Computed values

Compound	Symmetry	Method	Result
ThMnAl2	Cmcm	r2SCAN	magnetic moment per atom 0.00 μ_B/atom
(SBrF$_2$)(AsF$_6$)	P2$_1$	r2SCAN+D4	formation energy per atom -1.86 eV per atom